Calculated properties

According to HISS + one-dimensional multiphonon theory with HSE06 coupling, a vacant yttrium site in C-type O3Y2 (Y site, CN = 6 (O), d_avg = 2.28 Å, M = 1 μB (q = 0), 0 μB (q = -1)) (remark: one charge is never the lowest (negative U); the host also self-traps holes; from an extrapolated curve; such values missed their lab check badly, and real capture can be far faster) has a direct non-radiative multiphonon capture cross-section for holes at 300 K, defect initially in charge state -1 of 2.2e-15 cm².
At the harmonic transition-state theory on optB88-vdW//rev-vdW-DF2 level, the loss of one H atom from adsorbed CH3CH(CH3)C(CH3)CH3 to the Al/Ru-terminated RuAl(110) surface, leaving CH3C(CH3)C(CH3)CH3* and H* (remark: the same calculation in rev-vdW-DF2 missed its lab check on barriers) shows a log10 of the reverse rate constant in s⁻¹ at 300 °C, per site at unit coverages of 7.0.
At the PBEsol level, adsorbed atomic Si on the (0001) surface of Ru [P63/mmc] (unreconstructed, with the B step (close-packed, with a triangular microfacet), on the vicinal (01-19) surface with terraces 10.5 Å wide on average, between A and B steps in turn, one Si per 8.1 Å of step, with Si at the step, bonded to 1 Ru of the step's edge, 1 Ru of the terrace and 2 Ru of the step's foot) shows a vertical distance above the unrelaxed step edge of -0.22 angstrom, a signed horizontal distance from the ideal, unrelaxed step edge (downhill positive) of 2.02 angstrom and a shortest Si-Ru interatomic distance of 2.28 angstrom.
According to r2SCAN on HSE06 geometries, interstitial Ag in α-Al2O3 [R-3c] (charge 0, spin 1/2, about C3 symmetry, nucleus: O with 3 Al at 1.80 to 1.90 Å and 1 Ag at 2.22 Å, 2.46 Å from the atom with the most spin, mean of 3 alike) (remark: this charge is never the stable one; in a test radical the isotropic part was over 25% off the all-electron value) has an isotropic ¹⁷O hyperfine constant A_iso of -152 MHz and an anisotropic ¹⁷O hyperfine coupling constant b (A∥ = a + 2b) of -15.8 MHz.
At the rev-vdW-DF2//r2SCAN+rVV10 level, the etch step (*N)2(*NH)Si(NH2) + HF(g) + NH3(g) → (*N)(*NH)SiF(NH2) + *NH + NH3(g) (HF breaking the Si-N back bond (to *N), with NH3 as the proton's relay) on amorphous Si3N4 with 4.3 NH2 and 4.3 NH per nm² (at the Si that starts bonded to N at 1.71, N at 1.71, N at 1.81 and N at 1.85 Å, whose 1.81 Å bond breaks, 1.16 nm² cell) (remark: not checked against measurements; its edge-sharing tetrahedra may be unusually reactive; one patch of a glass that a learned potential made; one site of one small amorphous model; the surface is metastable, as it has a lower form) shows an energy of the separated products relative to the separated reactants of 0.29 eV and a relative energy of the adsorbed product state (separated reactants = 0) of -0.26 eV.
According to PW6B95-D3(BJ)//ωB97X-D3(BJ), the reactant adduct of the vapor-phase abstraction step GaF3 + SiCl3 → GaF2 + SiCl3F (doublet state) (remark: not checked against measurements) has a ΔH_298 with respect to the isolated reactants of -49.7 kJ/mol.
According to optB88-vdW//rev-vdW-DF2, the surface reaction SiI2N(CH3)2_ads → N(CH3)2_ads + SiI2_ads at the Si/Ti-terminated (0001) surface of Ti5Si3 (remark: not checked against measurements; the program warned about an electronic state) has an energy of reaction with all species adsorbed separately of -0.17 eV.
According to LAK on r2SCAN geometries, SnO2 (P42/mnm) with Br on 1.04% of the O sites (5.7×10²⁰ cm⁻³) (periodic array of neutral dopants, at the undoped r2SCAN lattice, site symmetry mm2, no spin-orbit coupling) (remark: the same calculation in HSE06 missed its lab check; another form is close in energy, and other methods may prefer it) has a height of the Fermi level above the valence band top of 3.031 eV, an energy upshift ΔE of the fundamental absorption edge of 0.975 eV, an electron effective mass from the plasma frequency of 0.354 m_0 and an unscreened plasma energy ħω_p of 1.50 eV.